r²SCAN predicts that a 2D sheet of Cr3CoS4Br4 has an ionisation energy of 6.3 eV. HSE predicts that a 2D sheet of molybdenum diselenide has an ionisation energy of 5.7 eV. LDA predicts that a 2D sheet of ZrSnS4 (in-plane εxx = εyy = +0.5%) has an ionisation energy of 6.7 eV. GGA-PBE predicts that a 2D sheet of GeSnSe4 (in-plane εxx = εyy = +1.6%) has an ionisation energy of 6.0 eV.